Simulation summary

According to r²SCAN, hexagonal Au3Eu7 (P6_3mc, hexagonal) has an energy of formation of -0.57 eV per atom.

According to r²SCAN, orthorhombic ZnAu2Ag (Immm, orthorhombic) has an energy of formation of -0.12 eV per atom.

At the r²SCAN level, monoclinic HfUK2N4 (P2/m, monoclinic) shows an energy of formation of -1.25 eV per atom.

According to r²SCAN, tetragonal SnLiK (I4/mmm, tetragonal) has an energy of formation of -0.35 eV per atom.

According to r²SCAN, W2Mo6Cr (P-3m1) has an energy of formation of 0.06 eV per atom.

At the r²SCAN level, MgNbCo2 (Fm-3m) shows an energy of formation of -0.05 eV per atom.

According to r2SCAN+U, orthorhombic WMnO3Cl2 (Cmcm, orthorhombic) has an energy of formation of -1.89 eV per atom.

According to r²SCAN, triclinic Pa5Sr5O18 (P-1, triclinic) has an energy of formation of -3.64 eV per atom.

According to r²SCAN, tetragonal Au5AgSb (P4/mmm, tetragonal) has an energy of formation of 0.03 eV per atom.

At the r²SCAN level, tetragonal Co4ZrP2 (P4_2/mnm, tetragonal) shows an energy of formation of -0.69 eV per atom.

At the r2SCAN+rVV10 level, YInTe2 (R-3m) shows an energy of formation of -1.14 eV per atom.

At the r²SCAN level, orthorhombic Pu3MnBa4O12 (Fmm2, orthorhombic) shows an energy of formation of -3.09 eV per atom.

According to r²SCAN, triclinic EuK2Si4O10 (P-1, triclinic) has an energy of formation of -2.93 eV per atom.

At the r²SCAN level, LaRhSiN (P4/nmm) shows an energy of formation of -1.41 eV per atom.

According to r2SCAN+U+rVV10, triclinic VSn2RbF8 (P-1, triclinic) has an energy of formation of -2.80 eV per atom.

According to r2SCAN+rVV10, La4TcCl5 (C2/m) has an energy of formation of -1.92 eV per atom.

At the r2SCAN+rVV10 level, Al2Te2IBr (Cm) shows an energy of formation of -0.74 eV per atom.

According to r2SCAN+U+rVV10, K2MnI2Cl2 (C2/m) has an energy of formation of -1.64 eV per atom.

According to r²SCAN, orthorhombic Al6RhFe5 (Cmmm, orthorhombic) has an energy of formation of -0.36 eV per atom.

At the r2SCAN+rVV10 level, C10H8N2O (P-1) shows an energy of formation of -0.01 eV per atom.

At the r2SCAN+rVV10 level, monoclinic URh2Tl2Se6 (C2/m, monoclinic) shows an energy of formation of -0.76 eV per atom.

According to r²SCAN, rhombohedral W3TiTl2O12 (R-3m, rhombohedral) has an energy of formation of -2.28 eV per atom.

According to r²SCAN, cubic PtMgSr2O6 (Fm-3m, cubic) has an energy of formation of -2.10 eV per atom.

According to r²SCAN, monoclinic RhPd2Te4 (C2/m, monoclinic) has an energy of formation of -0.37 eV per atom.